Relaxed structures from a DFT study of these cases:
- an O vacancy with added F near the interface of amorphous Al2O3 on SnO(001)
- an O vacancy near the interface of amorphous Al2O3 on SnO(001)

They can include metastable forms and reference structures, such as a clean host or a free molecule. Learned potentials proposed many of the starting structures, and made any amorphous part.

A periodic cell (Al50FO122Sn48, charge +1), relaxed in r2SCAN+rVV10:
221
Lattice="10.7281 0 0 0 10.7281 0 0 0 28.4067" pbc="T T T"
Sn 9.955 4.724 1.633
Sn 7.153 7.367 1.64
Sn 9.706 10.101 1.647
Sn 1.748 1.993 1.701
Sn 7.081 1.952 1.663
Sn 4.535 4.584 1.661
Sn 1.835 7.403 1.832
Sn 4.301 9.949 1.862
O 8.546 3.369 2.694
O 5.656 0.561 2.842
O 0.3 0.72 2.841
O 5.921 5.927 2.797
O 3.237 5.973 2.809
O 8.604 6.056 2.78
O 0.356 8.781 2.799
O 8.324 0.706 2.941
O 5.861 3.243 2.946
O 3.181 3.29 2.893
O 0.489 3.403 2.926
O 0.57 6.095 2.922
O 5.723 8.601 2.867
O 8.411 8.74 2.875
O 2.962 0.618 2.963
O 3.032 8.632 3.165
Sn 7.256 4.651 3.926
Sn 4.434 1.948 4.04
Sn 9.764 2.057 3.971
Sn 1.868 4.664 4.019
Sn 4.525 7.229 4.043
Sn 9.815 7.402 3.969
Sn 7.06 10.023 4.012
Sn 1.604 10.075 4.07
Sn 1.75 1.917 6.512
Sn 7.113 1.91 6.494
Sn 4.563 4.537 6.499
Sn 9.932 4.633 6.496
Sn 1.815 7.285 6.52
Sn 7.182 7.286 6.508
Sn 4.369 9.897 6.517
Sn 9.733 9.988 6.519
O 5.699 0.516 7.608
O 8.557 3.284 7.586
O 3.236 5.89 7.612
O 8.603 5.973 7.64
O 0.38 8.65 7.633
O 3.009 0.523 7.671
O 0.329 0.61 7.664
O 8.368 0.611 7.726
O 3.183 3.211 7.651
O 0.498 3.287 7.746
O 5.921 5.889 7.665
O 0.566 5.967 7.732
O 5.75 8.571 7.679
O 5.87 3.201 7.769
O 3.076 8.564 7.8
O 8.429 8.652 7.754
Sn 4.438 1.845 8.801
Sn 9.789 1.944 8.79
Sn 1.892 4.59 8.796
Sn 7.257 4.587 8.785
Sn 4.502 7.202 8.801
Sn 9.859 7.296 8.813
Sn 1.691 9.956 8.814
Sn 7.048 9.963 8.809
Sn 1.771 1.789 11.277
Sn 4.564 4.55 11.253
Sn 9.972 4.482 11.256
Sn 1.897 7.248 11.284
Sn 7.122 7.186 11.328
Sn 9.712 9.948 11.278
Sn 7.131 1.773 11.401
Sn 4.361 9.809 11.422
O 3.294 5.852 12.326
O 0.376 8.584 12.348
O 0.281 0.552 12.369
O 3.382 3.103 12.411
O 8.572 3.216 12.434
O 0.624 5.903 12.434
O 8.673 5.898 12.377
O 2.938 0.437 12.545
O 5.636 0.458 12.544
O 8.332 0.476 12.542
O 0.586 3.195 12.491
O 6.01 5.665 12.489
O 5.752 8.457 12.541
O 8.449 8.534 12.578
O 3.046 8.492 12.718
F 6.029 2.997 13.005
Sn 9.919 7.221 13.38
Sn 1.985 4.477 13.541
Sn 9.861 1.882 13.661
Sn 7.445 4.63 13.73
Sn 1.61 9.884 13.704
Sn 7.059 9.851 13.708
Sn 4.272 1.667 13.785
Sn 4.461 7.129 13.755
O 10.509 4.585 15.594
Al 10.436 6.548 15.896
O 1.543 6.272 16.041
O 3.119 8.81 16.352
Al 1.388 4.551 16.542
O 0.137 8.217 16.642
O 8.961 6.074 16.892
Al 1.922 7.734 16.944
O 2.615 3.482 16.971
Al 9.543 4.395 17.078
O 8.901 0.056 17.27
O 0.57 1.64 17.256
O 8.643 2.978 17.529
Al 3.885 9.802 17.54
O 5.83 4.049 17.628
Al 9.886 9.304 17.618
O 3.41 0.719 17.831
Al 9.709 1.532 17.848
Al 2.201 2.01 17.771
O 8.325 8.547 17.931
O 5.662 9.412 17.939
O 0.295 4.72 18.031
Al 7.344 10.224 18.153
Al 6.975 2.98 18.343
O 4.358 6.711 18.448
Al 8.366 6.858 18.364
O 1.727 7.113 18.627
O 6.715 1.239 18.661
O 6.76 6.643 18.879
Al 5.537 7.912 18.946
Al 5.753 5.142 18.991
O 3.036 9.333 19.041
O 10.713 9.441 19.19
Al 0.503 5.925 19.359
O 9.592 1.26 19.567
O 2.207 1.95 19.631
O 9.459 6.19 19.567
Al 3.243 6.169 19.668
Al 3.014 0.284 19.79
O 7.098 4.083 19.77
Al 1.586 8.583 19.91
O 7.685 10.124 19.937
O 1.903 5.015 20.151
Al 6.431 0.788 20.438
O 4.581 5.161 20.4
Al 9.536 10.085 20.431
O 4.565 0.589 20.616
O 5.679 8.406 20.674
Al 2.097 3.311 20.774
O 0.544 7.285 20.756
Al 9.981 2.042 21.047
O 2.993 7.374 20.999
O 1.9 10.009 21.057
Al 9.406 6.69 21.347
O 8.935 8.477 21.284
O 6.244 2.306 21.39
Al 7.245 3.895 21.548
Al 7.221 9.011 21.514
O 0.575 3.067 21.567
O 10.056 0.415 21.803
O 3.563 3.176 21.765
O 8.846 3.162 21.806
Al 4.622 1.799 21.937
O 7.854 5.815 21.87
Al 4.455 7.931 21.887
Al 1.475 6.444 22.066
O 6.855 10.689 22.078
Al 4.338 4.848 22.199
O 10.573 5.597 22.33
O 4.977 6.499 22.708
Al 2.092 9.5 22.722
Al 10.103 3.914 22.912
O 2.621 5.296 22.869
O 3.852 9.224 22.939
O 6.012 4.33 22.984
Al 6.72 6.346 23.126
O 6.895 8.243 23.076
O 1.483 7.864 23.209
Al 10.493 0.587 23.517
O 4.383 1.084 23.528
Al 7.379 0.615 23.594
O 1.356 10.63 23.82
O 10.487 2.306 23.905
O 7.285 2.273 24.104
O 8.943 10.685 24.104
O 9.105 4.41 24.325
Al 4.662 9.982 24.332
O 3.99 3.68 24.616
Al 2.646 4.831 24.603
Al 5.857 3.358 24.653
O 7.134 6.628 24.833
O 6.408 10.402 24.805
Al 1.437 7.456 24.918
Al 6.926 8.441 24.885
Al 3.725 1.839 25.065
O 1.062 4.307 25.171
O 5.127 8.41 25.242
Al 8.379 2.99 25.409
O 2.88 6.443 25.385
O 10.663 6.73 25.451
Al 0.479 2.55 25.554
O 3.589 10.613 25.605
O 2.088 1.843 25.678
Al 10.078 5.034 25.683
Al 1.673 0.012 25.787
O 1.409 8.923 25.795
O 5.283 2.038 25.863
O 6.971 4.027 25.885
Al 9.086 10.603 25.893
O 10.682 0.597 25.958
O 8.465 8.864 26.014
Al 7.055 5.71 26.337
Al 4.311 7.204 26.279
Al 6.307 0.746 26.407
O 8.012 1.187 26.407
O 9.845 3.328 26.434
Al 9.586 7.556 26.664
O 8.761 5.979 26.853
O 5.536 6.225 26.987
O 3.408 8.239 27.412
Al 3.874 9.992 27.352
Al 1.59 8.695 27.578
O 5.509 10.515 27.578
O 2.128 10.411 27.678
O 10.674 8.15 27.888

A periodic cell (Al50FO122Sn48, net moment 1 μB), relaxed in r2SCAN+rVV10:
221
Lattice="10.7281 0 0 0 10.7281 0 0 0 28.4067" pbc="T T T"
Sn 9.944 4.707 1.626
Sn 7.139 7.331 1.637
Sn 9.705 10.093 1.641
Sn 7.095 1.917 1.66
Sn 1.764 2.025 1.694
Sn 4.524 4.601 1.66
Sn 1.823 7.436 1.831
Sn 4.306 9.972 1.866
O 8.551 3.323 2.679
O 0.319 0.736 2.797
O 5.902 5.912 2.818
O 3.219 6.019 2.79
O 8.585 6.009 2.782
O 5.713 8.587 2.829
O 8.403 8.697 2.839
O 0.346 8.796 2.808
O 5.674 0.547 2.858
O 8.342 0.661 2.942
O 5.862 3.228 2.895
O 3.186 3.335 2.899
O 0.493 3.418 2.915
O 0.552 6.111 2.882
O 2.981 0.662 2.952
O 3.026 8.679 3.142
Sn 7.247 4.614 3.926
Sn 4.446 1.97 4.042
Sn 9.779 2.042 3.965
Sn 1.855 4.694 4.015
Sn 4.513 7.247 4.042
Sn 9.801 7.386 3.963
Sn 7.069 9.986 4.011
Sn 1.607 10.108 4.065
Sn 7.137 1.846 6.482
Sn 1.787 1.956 6.484
Sn 4.544 4.57 6.492
Sn 9.908 4.601 6.472
Sn 7.157 7.212 6.483
Sn 1.791 7.319 6.495
Sn 4.385 9.936 6.494
Sn 9.745 9.953 6.483
O 8.561 3.201 7.548
O 5.732 0.494 7.633
O 0.372 0.614 7.568
O 3.19 3.276 7.64
O 8.562 5.885 7.634
O 3.199 5.958 7.585
O 5.741 8.545 7.579
O 0.373 8.659 7.628
O 8.407 0.519 7.704
O 3.049 0.595 7.653
O 5.873 3.181 7.667
O 0.507 3.298 7.689
O 5.886 5.865 7.695
O 0.522 5.978 7.662
O 3.067 8.639 7.729
O 8.427 8.562 7.656
Sn 4.464 1.883 8.793
Sn 9.831 1.903 8.754
Sn 7.238 4.516 8.775
Sn 1.858 4.627 8.779
Sn 4.476 7.251 8.778
Sn 9.835 7.265 8.787
Sn 7.069 9.88 8.781
Sn 1.702 9.996 8.783
Sn 4.546 4.603 11.219
Sn 7.255 1.665 11.273
Sn 1.791 1.86 11.256
Sn 9.863 4.393 11.255
Sn 7.095 7.115 11.304
Sn 1.828 7.286 11.257
Sn 9.749 9.89 11.257
Sn 4.381 9.897 11.361
O 8.698 2.901 12.2
O 0.346 0.546 12.3
O 3.214 5.935 12.288
F 5.92 3.048 12.364
O 3.339 3.228 12.351
O 0.573 5.925 12.401
O 5.735 8.486 12.413
O 0.337 8.59 12.405
O 8.384 0.297 12.527
O 5.713 0.455 12.527
O 3.013 0.574 12.537
O 0.6 3.224 12.471
O 8.604 5.721 12.464
O 5.854 5.762 12.539
O 8.422 8.385 12.481
O 3.028 8.613 12.578
Sn 9.858 7.147 13.373
Sn 1.952 4.538 13.497
Sn 9.84 1.839 13.597
Sn 1.642 9.967 13.647
Sn 4.42 1.816 13.655
Sn 4.437 7.203 13.674
Sn 7.058 9.763 13.658
Sn 7.219 5.061 14.074
O 10.494 4.585 15.621
Al 10.416 6.555 15.887
O 1.523 6.284 16.064
O 3.102 8.829 16.404
Al 1.39 4.556 16.523
O 0.121 8.23 16.654
O 8.973 6.076 16.938
Al 1.899 7.748 16.947
O 2.612 3.496 16.998
Al 9.561 4.403 17.114
O 8.894 0.072 17.298
O 0.574 1.636 17.302
O 8.65 2.995 17.576
Al 9.883 9.32 17.628
Al 3.882 9.814 17.573
O 5.837 4.078 17.651
Al 2.2 2.027 17.798
O 3.409 0.732 17.88
Al 9.707 1.544 17.872
O 8.326 8.563 17.967
O 5.664 9.431 17.97
O 0.316 4.717 18.058
Al 7.344 10.239 18.173
Al 6.977 3.002 18.364
Al 8.373 6.872 18.39
O 4.378 6.715 18.48
O 1.736 7.132 18.646
O 6.714 1.26 18.689
O 6.771 6.663 18.922
Al 5.753 5.169 19.013
Al 5.545 7.93 18.969
O 3.061 9.344 19.091
O 10.718 9.458 19.203
Al 0.51 5.937 19.366
O 9.593 1.267 19.595
O 9.469 6.201 19.593
O 2.212 1.972 19.664
Al 3.245 6.188 19.687
Al 3.022 0.304 19.811
O 7.093 4.101 19.798
Al 1.587 8.604 19.925
O 7.685 10.143 19.961
O 1.904 5.04 20.19
O 4.58 5.173 20.426
Al 9.542 10.107 20.443
Al 6.434 0.807 20.46
O 4.569 0.608 20.647
O 5.684 8.425 20.699
Al 2.102 3.332 20.8
O 0.55 7.305 20.777
O 2.999 7.385 21.027
Al 9.987 2.056 21.068
O 1.894 10.028 21.081
O 8.943 8.496 21.302
O 6.249 2.322 21.421
Al 9.419 6.708 21.365
Al 7.229 9.03 21.53
O 0.58 3.082 21.595
Al 7.25 3.911 21.569
O 10.06 0.43 21.826
O 3.566 3.192 21.797
O 8.852 3.177 21.827
O 7.866 5.83 21.894
Al 4.46 7.949 21.908
Al 4.627 1.816 21.965
Al 1.487 6.457 22.077
O 6.859 10.705 22.101
Al 4.343 4.867 22.22
O 10.583 5.614 22.354
O 4.986 6.518 22.73
Al 2.095 9.512 22.741
Al 10.111 3.931 22.929
O 2.63 5.311 22.895
O 6.017 4.347 23.009
O 3.856 9.241 22.96
Al 6.729 6.364 23.143
O 6.909 8.26 23.094
O 1.49 7.877 23.227
Al 10.501 0.6 23.538
Al 7.388 0.628 23.615
O 4.388 1.099 23.555
O 1.362 10.641 23.844
O 10.492 2.318 23.929
O 7.29 2.287 24.123
O 8.952 10.697 24.126
O 9.112 4.421 24.344
Al 4.667 9.997 24.355
O 3.996 3.692 24.645
Al 2.653 4.843 24.626
Al 5.863 3.371 24.674
O 7.146 6.644 24.85
O 6.415 10.415 24.822
Al 1.443 7.468 24.935
Al 6.933 8.457 24.901
Al 3.732 1.849 25.095
O 1.069 4.317 25.195
O 5.134 8.42 25.251
Al 8.387 3 25.427
O 2.884 6.456 25.405
O 10.667 6.74 25.461
Al 0.486 2.559 25.578
O 3.599 10.628 25.633
O 2.095 1.854 25.703
Al 10.085 5.045 25.702
Al 1.682 0.02 25.816
O 1.42 8.931 25.816
O 5.293 2.052 25.888
O 6.981 4.038 25.904
Al 9.095 10.614 25.916
O 10.691 0.608 25.982
O 8.469 8.876 26.028
Al 4.317 7.219 26.291
Al 6.319 0.757 26.426
O 8.023 1.202 26.42
Al 7.062 5.722 26.351
O 9.851 3.339 26.453
Al 9.589 7.566 26.673
O 8.769 5.988 26.863
O 5.538 6.231 26.99
O 3.421 8.252 27.426
Al 3.884 10.005 27.392
Al 1.599 8.697 27.606
O 5.529 10.511 27.584
O 2.131 10.419 27.696
O 10.675 8.161 27.892

A periodic cell (Al50FO122Sn48, net moment 1 μB), relaxed in HSE06+D3(BJ):
221
Lattice="10.7281 0 0 0 10.7281 0 0 0 28.4067" pbc="T T T"
Sn 7.054 1.921 1.732
Sn 4.517 4.569 1.717
Sn 9.918 4.689 1.705
Sn 7.151 7.327 1.707
Sn 9.676 10.075 1.725
Sn 1.705 1.984 1.762
Sn 1.815 7.406 1.861
Sn 4.279 9.945 1.895
O 8.509 3.327 2.756
O 5.913 5.898 2.848
O 3.226 5.979 2.831
O 0.343 8.762 2.842
O 5.617 0.536 2.896
O 0.261 0.706 2.892
O 3.148 3.287 2.926
O 8.597 6.013 2.86
O 0.565 6.084 2.931
O 5.701 8.579 2.867
O 8.394 8.698 2.938
O 2.927 0.608 2.986
O 8.289 0.662 2.996
O 5.825 3.217 2.985
O 0.453 3.391 2.986
O 3.022 8.636 3.172
Sn 9.732 2.027 4.036
Sn 7.223 4.615 3.992
Sn 9.814 7.372 4.026
Sn 4.397 1.934 4.083
Sn 1.845 4.663 4.054
Sn 4.505 7.225 4.069
Sn 7.026 9.984 4.062
Sn 1.591 10.057 4.112
Sn 1.704 1.891 6.543
Sn 7.08 1.88 6.532
Sn 4.535 4.52 6.537
Sn 9.913 4.607 6.532
Sn 7.171 7.265 6.536
Sn 4.343 9.866 6.544
Sn 1.806 7.258 6.555
Sn 9.704 9.963 6.555
O 5.656 0.489 7.627
O 3.147 3.183 7.648
O 8.521 3.254 7.597
O 3.226 5.869 7.649
O 5.735 8.541 7.645
O 0.367 8.623 7.626
O 2.968 0.502 7.685
O 0.288 0.581 7.681
O 8.333 0.577 7.74
O 0.463 3.261 7.737
O 0.553 5.942 7.734
O 5.917 5.863 7.667
O 8.592 5.941 7.669
O 5.834 3.176 7.772
O 3.059 8.547 7.808
O 8.416 8.623 7.765
Sn 4.392 1.818 8.805
Sn 9.746 1.916 8.82
Sn 1.869 4.555 8.825
Sn 7.234 4.564 8.795
Sn 4.501 7.18 8.83
Sn 9.85 7.274 8.828
Sn 1.666 9.922 8.828
Sn 7.018 9.937 8.838
Sn 4.665 4.368 11.223
Sn 1.725 1.746 11.264
Sn 7.022 1.861 11.312
Sn 9.959 4.477 11.253
Sn 1.942 7.138 11.256
Sn 7.144 7.159 11.316
Sn 9.635 9.957 11.261
Sn 4.338 9.777 11.364
O 3.325 5.739 12.316
O 8.711 5.926 12.342
O 0.372 8.549 12.259
O 0.212 0.529 12.354
O 3.366 3.011 12.419
O 8.51 3.243 12.41
O 0.649 5.872 12.427
O 2.869 0.341 12.453
O 5.567 0.459 12.491
O 8.261 0.51 12.5
O 0.561 3.174 12.462
O 6.042 5.625 12.476
O 5.758 8.438 12.479
O 3.057 8.406 12.639
O 8.459 8.554 12.578
Sn 9.944 7.222 13.333
Sn 2.009 4.421 13.504
Sn 9.761 1.853 13.605
F 6.027 2.932 13.632
Sn 1.593 9.808 13.608
Sn 7.015 9.886 13.648
Sn 4.489 7.051 13.671
Sn 4.234 1.587 13.795
Sn 7.439 4.618 13.766
O 10.518 4.605 15.624
Al 10.439 6.562 15.871
O 1.545 6.298 16.047
O 3.116 8.834 16.403
Al 1.399 4.577 16.53
O 0.132 8.234 16.66
O 8.981 6.102 16.91
Al 1.909 7.758 16.941
O 2.607 3.507 17.004
Al 9.57 4.43 17.106
O 8.913 0.083 17.302
O 0.579 1.65 17.305
O 8.671 3.018 17.586
Al 9.897 9.329 17.633
Al 3.892 9.822 17.571
O 5.849 4.077 17.663
Al 2.203 2.037 17.799
O 3.404 0.735 17.88
Al 9.719 1.558 17.882
O 8.337 8.58 17.956
O 5.679 9.444 17.965
O 0.321 4.755 18.051
Al 7.362 10.253 18.177
Al 6.994 3.018 18.376
Al 8.389 6.889 18.371
O 4.398 6.727 18.478
O 1.758 7.145 18.638
O 6.738 1.273 18.693
O 6.787 6.674 18.896
Al 5.765 5.183 19.007
Al 5.565 7.941 18.96
O 3.079 9.355 19.086
O 0.003 9.468 19.2
Al 0.525 5.964 19.361
O 9.611 1.269 19.599
O 9.485 6.232 19.576
O 2.229 1.986 19.659
Al 3.26 6.207 19.679
Al 3.037 0.317 19.799
O 7.099 4.119 19.801
Al 1.608 8.618 19.915
O 7.701 10.154 19.959
O 1.917 5.062 20.181
O 4.586 5.184 20.409
Al 9.559 10.119 20.439
Al 6.445 0.815 20.456
O 4.582 0.63 20.631
O 5.705 8.433 20.686
Al 2.117 3.35 20.786
O 0.569 7.322 20.76
O 3.017 7.4 21.016
Al 10.006 2.057 21.07
O 1.915 10.037 21.064
Al 9.432 6.723 21.348
O 8.956 8.508 21.293
O 6.266 2.328 21.413
Al 7.245 9.044 21.515
O 0.59 3.103 21.565
Al 7.264 3.919 21.564
O 10.083 0.435 21.821
O 3.581 3.207 21.779
O 8.867 3.186 21.804
Al 4.641 1.834 21.945
O 7.888 5.842 21.885
Al 4.481 7.959 21.891
Al 1.506 6.465 22.051
O 6.863 10.713 22.086
Al 4.359 4.88 22.197
O 10.6 5.628 22.321
O 5.006 6.526 22.703
Al 2.114 9.514 22.718
Al 10.127 3.947 22.89
O 2.649 5.325 22.874
O 3.873 9.248 22.941
O 6.027 4.356 22.985
Al 6.743 6.383 23.116
O 6.915 8.273 23.072
O 1.513 7.88 23.204
Al 10.513 0.605 23.539
O 4.404 1.112 23.53
Al 7.386 0.644 23.595
O 1.379 10.644 23.811
O 10.511 2.332 23.885
O 7.302 2.301 24.102
O 8.947 10.714 24.09
O 9.134 4.433 24.307
Al 4.68 10.01 24.33
Al 5.873 3.38 24.649
O 4.009 3.7 24.62
Al 2.674 4.856 24.6
O 7.153 6.661 24.818
O 6.422 10.427 24.802
Al 1.469 7.472 24.907
Al 6.942 8.468 24.874
Al 3.746 1.858 25.064
O 1.089 4.33 25.162
O 5.147 8.439 25.235
Al 8.402 3.025 25.384
O 2.908 6.463 25.383
O 10.693 6.747 25.427
Al 0.503 2.579 25.523
O 3.611 10.645 25.6
O 2.103 1.861 25.661
Al 10.103 5.057 25.662
Al 1.694 0.028 25.768
O 1.448 8.939 25.777
O 10.694 0.606 25.904
O 5.304 2.067 25.858
O 6.995 4.057 25.865
Al 9.091 10.624 25.871
O 8.486 8.884 25.99
Al 7.079 5.74 26.316
Al 4.335 7.236 26.274
Al 6.32 0.769 26.405
O 8.025 1.199 26.403
O 9.869 3.347 26.406
Al 9.615 7.577 26.632
O 8.789 6.003 26.817
O 5.562 6.253 26.963
O 3.429 8.264 27.408
Al 3.886 10.019 27.357
Al 1.611 8.716 27.563
O 5.513 10.549 27.57
O 2.139 10.433 27.652
O 10.7 8.17 27.847

A periodic cell (Al50FO122Sn48, charge -1), relaxed in HSE06+D3(BJ):
221
Lattice="10.7281 0 0 0 10.7281 0 0 0 28.4067" pbc="T T T"
Sn 7.102 1.877 1.741
Sn 4.537 4.554 1.726
Sn 9.933 4.681 1.715
Sn 7.14 7.278 1.717
Sn 9.68 10.073 1.733
Sn 1.752 2.008 1.771
Sn 1.799 7.431 1.861
Sn 4.287 9.939 1.897
O 8.556 3.285 2.753
O 3.215 6.002 2.787
O 5.677 8.534 2.841
O 5.656 0.492 2.888
O 0.299 0.728 2.854
O 5.907 5.854 2.88
O 8.59 5.971 2.872
O 0.556 6.107 2.922
O 8.376 8.658 2.91
O 0.327 8.781 2.855
O 2.967 0.627 2.989
O 8.328 0.622 3.03
O 5.869 3.172 2.957
O 3.197 3.306 2.958
O 0.501 3.412 2.979
O 3.005 8.657 3.158
Sn 9.778 2.017 4.046
Sn 7.241 4.569 4.01
Sn 9.802 7.362 4.037
Sn 4.442 1.921 4.097
Sn 1.866 4.688 4.062
Sn 4.489 7.214 4.07
Sn 7.035 9.942 4.071
Sn 1.603 10.078 4.118
Sn 7.141 1.802 6.547
Sn 9.953 4.598 6.547
Sn 1.761 1.914 6.554
Sn 4.562 4.503 6.561
Sn 7.147 7.202 6.554
Sn 1.788 7.283 6.576
Sn 4.343 9.832 6.561
Sn 9.703 9.947 6.566
O 5.698 0.421 7.62
O 0.332 0.601 7.612
O 8.592 3.188 7.579
O 3.221 5.886 7.62
O 5.688 8.459 7.601
O 3.012 0.526 7.707
O 5.902 3.107 7.725
O 3.22 3.193 7.691
O 0.544 3.3 7.706
O 5.923 5.79 7.718
O 8.586 5.874 7.69
O 0.536 5.983 7.738
O 0.33 8.649 7.655
O 8.389 8.554 7.73
O 8.379 0.508 7.795
O 3.012 8.576 7.82
Sn 4.449 1.789 8.81
Sn 9.796 1.891 8.843
Sn 7.276 4.489 8.797
Sn 9.825 7.26 8.849
Sn 1.659 9.95 8.841
Sn 1.905 4.578 8.852
Sn 4.49 7.15 8.866
Sn 7.024 9.879 8.879
Sn 1.71 1.756 11.218
Sn 7.091 1.886 11.232
Sn 4.929 4.118 11.222
Sn 10.046 4.511 11.292
Sn 7.073 7.031 11.342
Sn 1.949 7.15 11.308
Sn 9.559 10.006 11.282
Sn 4.286 9.761 11.389
O 0.176 0.679 12.239
O 0.241 8.706 12.343
O 8.615 3.171 12.429
O 0.797 3.299 12.379
O 3.243 5.834 12.379
O 8.677 5.858 12.377
O 0.566 5.989 12.414
O 5.65 8.303 12.435
O 5.581 0.339 12.505
O 2.847 0.417 12.453
O 8.315 8.454 12.519
O 3.651 3.082 12.608
O 6.038 5.465 12.566
O 8.322 0.395 12.712
O 2.975 8.486 12.724
Sn 9.868 7.251 13.314
Sn 2.18 4.394 13.52
Sn 9.719 1.77 13.645
Sn 1.567 9.897 13.624
Sn 4.432 7.031 13.701
Sn 6.957 9.784 13.666
Sn 7.488 4.52 13.812
Sn 4.354 1.53 13.86
F 6.25 2.679 13.929
O 10.502 4.622 15.597
Al 10.413 6.579 15.827
O 1.519 6.324 16.026
O 3.09 8.856 16.404
Al 1.397 4.59 16.46
O 0.111 8.254 16.652
O 8.967 6.117 16.898
Al 1.879 7.777 16.919
O 2.59 3.535 17.02
Al 9.564 4.447 17.074
O 8.894 0.104 17.295
O 0.569 1.65 17.315
O 8.662 3.039 17.581
Al 9.88 9.35 17.615
Al 3.874 9.843 17.559
O 5.83 4.096 17.656
Al 2.188 2.059 17.795
O 3.39 0.755 17.889
Al 9.704 1.578 17.872
O 0.313 4.768 18.024
O 8.322 8.6 17.951
O 5.663 9.465 17.959
Al 7.345 10.271 18.16
Al 6.982 3.039 18.358
Al 8.378 6.905 18.351
O 4.393 6.74 18.471
O 1.749 7.162 18.625
O 6.724 1.295 18.683
O 6.778 6.693 18.89
Al 5.554 7.96 18.946
Al 5.748 5.204 18.994
O 3.072 9.37 19.084
O 10.716 9.488 19.187
Al 0.511 5.974 19.326
O 9.592 1.285 19.591
O 9.473 6.25 19.561
O 2.214 2.003 19.661
Al 3.241 6.224 19.661
Al 3.026 0.335 19.787
O 7.083 4.136 19.791
Al 1.59 8.636 19.897
O 7.683 10.172 19.947
O 1.897 5.082 20.177
Al 6.431 0.834 20.442
O 4.566 5.198 20.397
Al 9.544 10.139 20.422
O 4.57 0.645 20.625
O 0.554 7.34 20.746
O 5.692 8.449 20.675
Al 2.104 3.369 20.778
O 3.004 7.41 21.007
Al 9.994 2.073 21.06
O 1.899 10.052 21.055
Al 9.426 6.742 21.328
O 8.943 8.527 21.279
O 6.253 2.344 21.405
Al 7.252 3.935 21.549
Al 7.233 9.061 21.499
O 0.577 3.119 21.56
O 10.07 0.451 21.81
O 3.567 3.223 21.773
O 8.855 3.202 21.793
Al 4.628 1.849 21.937
O 7.879 5.859 21.872
Al 4.467 7.974 21.876
Al 1.496 6.478 22.029
O 6.851 0.001 22.075
Al 4.346 4.897 22.182
O 10.588 5.644 22.31
O 4.996 6.542 22.689
Al 2.1 9.524 22.705
Al 10.115 3.963 22.877
O 2.638 5.34 22.863
O 3.86 9.262 22.93
O 6.014 4.372 22.974
Al 6.734 6.4 23.1
O 6.907 8.288 23.058
O 1.5 7.891 23.191
Al 10.503 0.616 23.527
O 4.39 1.125 23.522
Al 7.375 0.655 23.583
O 1.366 10.652 23.802
O 10.496 2.342 23.876
O 7.289 2.313 24.086
O 8.936 10.724 24.079
O 9.123 4.444 24.294
Al 4.665 10.021 24.323
Al 5.86 3.392 24.635
O 3.996 3.71 24.613
Al 2.662 4.867 24.588
O 7.145 6.674 24.803
O 6.409 10.439 24.789
Al 1.456 7.485 24.894
Al 6.929 8.481 24.859
Al 3.734 1.867 25.059
O 1.078 4.34 25.149
O 5.135 8.448 25.217
Al 8.391 3.034 25.37
O 2.894 6.475 25.37
O 10.678 6.758 25.409
Al 0.491 2.589 25.512
Al 10.09 5.067 25.65
O 3.602 10.658 25.597
O 2.09 1.871 25.652
Al 1.685 0.034 25.768
O 5.295 2.079 25.848
O 6.985 4.068 25.849
O 1.441 8.946 25.77
O 10.684 0.615 25.895
Al 9.081 10.633 25.861
O 8.472 8.895 25.974
Al 7.066 5.751 26.3
Al 4.321 7.249 26.259
Al 6.311 0.781 26.393
O 8.016 1.213 26.382
O 9.857 3.358 26.392
Al 9.6 7.587 26.616
O 8.777 6.011 26.797
O 5.546 6.259 26.935
O 3.421 8.274 27.395
Al 3.876 10.03 27.369
Al 1.6 8.72 27.566
O 2.125 10.44 27.644
O 5.509 10.552 27.551
O 10.683 8.181 27.825
